{"compound": "Ga₃FeLa", "space_group": "I4mm, tetragonal", "method": "PET-OMat-S (machine-learned potential)", "remark": "doubtful: it relaxed to a cell whose proportions differ from the given one's by over 8%", "bulk modulus K [GPa]": 67}
{"compound": "Hg₃CdTe₄", "space_group": "R3m, rhombohedral", "method": "Stillinger-Weber (force field)", "bulk modulus K [GPa]": 42}
{"compound": "Mg₂AsBiO₆", "space_group": "R3, rhombohedral", "system": "keeping the Mg₂ScBiO₆ lattice", "method": "MACE-MPA-0 (machine-learned potential)", "bulk modulus K [GPa]": 121}
{"compound": "Sn₂TeO₅", "space_group": "P4̄2₁c, tetragonal", "method": "SevenNet-0 (machine-learned potential)", "bulk modulus K [GPa]": 14}
{"compound": "Na₂HI", "space_group": "P4/mmm, tetragonal", "method": "DFT (PBEsol)", "bulk modulus K [GPa]": 17}
{"compound": "Ga₂Ag₃Ni₃", "space_group": "Pmmm, orthorhombic", "method": "hybrid DFT (HSE06)", "bulk modulus K [GPa]": 132}
{"compound": "Cu₃Co", "space_group": "Pm3̄m, cubic", "method": "EAM (force field)", "bulk modulus K [GPa]": 129}
{"compound": "Zn₄Ir₃", "space_group": "R3̄m, rhombohedral", "method": "DFT (PBEsol)", "bulk modulus K [GPa]": 184}
{"compound": "ZrMoGaC", "space_group": "P3m1", "method": "MACE-MPA-0 (machine-learned potential)", "bulk modulus K [GPa]": 126}
{"compound": "BeCdSiO4", "space_group": "I-4", "method": "DFT (PBEsol)", "bulk modulus K [GPa]": 115}
{"compound": "CuCsSe", "space_group": "P6₃/mmc, hexagonal", "system": "keeping the TlCuSe lattice", "method": "PET-OMAD-S (machine-learned potential)", "bulk modulus K [GPa]": 78}
{"compound": "RhNb₃", "space_group": "Cmcm, orthorhombic", "method": "PET-OMat-S (machine-learned potential)", "bulk modulus K [GPa]": 189}
{"compound": "HgCd₆Te₇", "space_group": "R3m, rhombohedral", "method": "MACE-MPA-0 (machine-learned potential)", "bulk modulus K [GPa]": 33}
{"compound": "Sr2IrCoSi2", "space_group": "P-4m2", "method": "DFT (PBEsol)", "bulk modulus K [GPa]": 40}
{"compound": "CrPt", "space_group": "Pmma", "system": "on the lattice of VPt", "method": "DFT (r2SCAN)", "bulk modulus K [GPa]": 212}
{"compound": "gadolinium dicarbide", "space_group": "C2/m, monoclinic", "method": "DFT (PBEsol)", "bulk modulus K [GPa]": 110}
{"compound": "ZnCu₄Zr", "space_group": "F4̄3m, cubic", "method": "DFT (PBEsol)", "bulk modulus K [GPa]": 152}
{"compound": "Cu2AuIn", "space_group": "P4/mmm", "method": "DFT (r2SCAN)", "bulk modulus K [GPa]": 131}
{"compound": "ZnHgCd₄Se₆", "space_group": "P3m1, trigonal", "method": "DFT (PBEsol)", "bulk modulus K [GPa]": 54}
{"compound": "Ta₂S₅", "space_group": "C2/c, monoclinic", "method": "MACE-MPA-0 (machine-learned potential)", "bulk modulus K [GPa]": 37}
{"compound": "SrSe₂", "space_group": "C2/c, monoclinic", "method": "DFT (PBEsol)", "bulk modulus K [GPa]": 41}
{"compound": "Sn₃VS₄Te₄", "space_group": "C2, monoclinic", "method": "MACE-MPA-0 (machine-learned potential)", "bulk modulus K [GPa]": 24}
{"compound": "Ni2Cu2Zn", "space_group": "R-3m", "method": "PET-OMat-S (machine-learned potential)", "bulk modulus K [GPa]": 151}
{"compound": "AlCo₂Fe₂", "space_group": "R3̄m, rhombohedral", "method": "DFT (LDA)", "bulk modulus K [GPa]": 218}